First-principles data

compound; space group; system; functional; remark; result; expt.
B19 MoIr; Pmma; -1% uniaxial strain along [001]; DFT-r2SCAN; -; calculated Eg 0.0 eV; unstrained MoIr (Pmma): band gap 0 eV (a metal, no gap)
Al5N2As3; #119; -; PET-OMat-S (machine-learned potential); -; lowest zone-center optical phonon frequency (negative if imaginary) 69.21 1/cm; -
Ir7Sn; #225; -; PET-MAD-S 1.6 (machine-learned potential); -; mean atomic volume 15 A^3/atom; -
VTi2SiC4; #156; -0.5% [11-20] uniaxial strain; DFT (LDA); -; electronic density of states near the Fermi level (within about 0.2 eV) 0.372 states/eV per atom; -
wurtzite CdS; -; -1.5% [1-100] uniaxial strain; vdW-DF3-opt2; -; calculated lowest direct band-gap energy E_dir 0.940 eV; unstrained CdS (hexagonal, P63mc): band gap 2.42 eV
ordered Nb4Al0.5Ga0.5Ge; #89; -; DFT-HSE06; -; mean atomic volume 17 A^3/atom; -
ordered Cd0.2Zn0.8Se; #160; -0.75% (0001) biaxial strain; DFT-r2SCAN; without LO-TO splitting; highest phonon wavenumber at q = 0 (without LO–TO splitting) 242 1/cm; -
KGaSnS4; #82; (001) in-plane biaxial strain of +1.5%, no out-of-plane cell relaxation; DFT-r2SCAN; -; "lowest zone-center optical phonon frequency (negative if imaginary) 72.71 1/cm; ε∞ (isotropic average) 4.362; mean long-wavelength refractive index 2.088; signed birefringence (nε − nω) -0.055"; -
ordered Mg0.25Cd0.75Te0.5S0.5; #42; -; DFT-PBEsol; -; conduction-band effective mass 0.11 mₑ; -
CuAgB2S2Se2; #5; +0.8% (010) biaxial strain; DFT-PBEsol; -; mean atomic volume 16 A^3/atom; -
TiGe; #63; lattice parameters set to ZrGe values; DFT-r2SCAN; without LO-TO splitting; highest phonon wavenumber at q = 0 (without LO–TO splitting) 243 1/cm; -
MnCo; #65; -; MEAM (force field); "not the ground state; without LO-TO splitting"; highest phonon wavenumber at q = 0 (without LO–TO splitting) 232 1/cm; -
BaSrMgAs2; #36; -; DFT-PBEsol; without LO-TO splitting; highest phonon wavenumber at q = 0 (without LO–TO splitting) 271 1/cm; -
Au4Ag; #139; -; DFT-PBEsol; -; mean atomic volume 17 A^3/atom; -
Ti3TaNi2; #42; lattice parameters set to Zr3TaNi2 values; HSEsol; -; electronic density of states near the Fermi level (within about 0.2 eV) 0.786 states/eV per atom; -
LaMnCoP2; I-4m2; -; DFT-r2SCAN; -; lowest zone-center optical phonon frequency (negative if imaginary) 118.7 1/cm; -